{"formula": "heavily sulfur-doped GaP (F-43m, 1.5×10²¹ dopant atoms/cm³ on 6.25% of the phosphorus sites)", "case": "neutral dopants in a periodic supercell, undoped r2SCAN lattice parameters, without SOC", "xc": "DFT-r2SCAN", "remark": "not checked against measurements", "shift of the lowest split CBM level upon doping [eV]": -0.104, "unfolded spectral weight of the lowest component of the split conduction band minimum [%]": 84, "change in energy on doping of the second-lowest level arising from the conduction band edge splitting [eV]": 0.266, "spectral weight of the second-lowest CBM-derived level [%]": 15}
{"formula": "single Al atom adsorbed at a close-packed step of Pt(100)", "xc": "r²SCAN+rVV10", "remark": "the program warned about an electronic state", "first-neighbour Pt distance at the step foot [Å]": 2.44, "Bader partial charge at the base of the step [e]": 1.90, "Hirshfeld spin moment, absolute value, at the step's foot [μB]": 0.00}
{"formula": "antipolar orthorhombic (Pbca) ZrO2 with Ga on 6.25% of the cation sites and compensating vacancies on 1.56% of the O sites", "case": "clamped to the polar phase's (001) plane at 0% biaxial strain, in its own lowest orientation, one quasi-random Zr30Ga2O63 cell", "xc": "r²SCAN+rVV10", "remark": "not checked against measurements", "relative energy (polar Pca2_1 film = 0) [meV per formula unit]": 5.2}
{"formula": "unpassivated GaAs(110) surface", "case": "etch step (*As)2(*AsBr)GaBr → the surface without it + GaBr(g) (GaBr leaving; once the site has reacted with 1 Br2), supercell cross-section 1.35 nm²", "xc": "HSE06-D3(BJ)//r²SCAN+rVV10", "remark": "its k-points omit Γ, so the gap may be too wide", "theoretical pre-reaction bandgap of the thin slab with surface states [eV]": 2.05, "E_HOMO − E_vac of the slab before reaction [eV]": -6.09, "slab LUMO energy vs. vacuum before the reaction step [eV]": -4.04, "theoretical thin-slab band gap including surface states after the reaction step and removal of any gaseous product [eV]": 1.80, "slab HOMO energy vs. vacuum after reaction, with any gas-phase product removed [eV]": -5.79, "slab LUMO energy vs. vacuum after reaction, with any gas-phase product removed [eV]": -3.98}
{"formula": "Mo", "sg": "Im-3m, no. 229", "case": "substrate-free layer, 1.18 nm thick, parallel to the (111) plane, thickness: 13 atomic layers, top-side adsorbate: ordered F at 5.8 atoms/nm², temperature: 300 K, transport direction: [1-21]", "xc": "PBEsol on rescaled r²SCAN geometries", "remark": "not checked against measurements", "G_ball/W [G₀/nm]": 7.03, "ballistic conductance normalised to cross-sectional area [×10¹⁵ S/m²]": 0.464, "ratio of ballistic conductance per cross-sectional area to that of the bulk": 0.363, "σ/σ_bulk (same constant τ)": 0.124, "ballistic conductance normalised by that of the bare film for the same transport direction": 0.887}
{"formula": "reaction Sc(Me-amd)(Cp)* → Sc(Me-amd)* + (Cp)* on Sc/Si-terminated ScSi(010) (axes c < a < b)", "case": "Me-amd: N,N'-dimethylacetamidinate", "xc": "harmonic transition-state theory on rev-vdW-DF2", "remark": "this method missed its lab check on barriers", "log₁₀ of the forward rate constant kf (s⁻¹) at 200 °C": -4.7, "log₁₀ of the forward rate constant kf (s⁻¹) at 300 °C": -1.6, "log₁₀ of the forward rate constant kf (s⁻¹) at 400 °C": 0.6, "lg(k_rev/s⁻¹) at 300 °C, site-normalised, unit coverages": 8.8}
{"formula": "As in place of one Zr atom 4.3 Å below the Si-terminated ZrSi2(021) surface", "case": "axes c < a < b", "xc": "r²SCAN+rVV10 on rescaled rev-vdW-DF2 geometries", "remark": "the same calculation in rev-vdW-DF2 missed its lab check on pure metals", "substitution energy E_sub with AsH3 gas minus 3/2 H2 as the As reservoir and solid Zr as the Zr reservoir [eV]": 4.21}
{"formula": "dissociation of SiHI2* into SiI2* and H* on the Si-terminated Mo3Si(110) surface precovered with 11.8 Si atoms/nm²", "case": "cell cross-section 1.35 nm^2", "xc": "harmonic transition-state theory on rev-vdW-DF2", "remark": "this method missed its lab check on clean surfaces' barriers", "log₁₀ of the forward rate constant kf (s⁻¹) at 200 °C": 5.7, "log₁₀ of the forward rate constant kf (s⁻¹) at 300 °C": 6.9, "log₁₀ of the forward rate constant kf (s⁻¹) at 400 °C": 7.8}